DFT results

With GGA-PBE, we obtain for a neutral O vacancy in KNa2AuO2 (Pnnm) (24-atom cell, from the pure elements) (remark: doubtful) a defect formation enthalpy ΔH_f of 3.4 eV.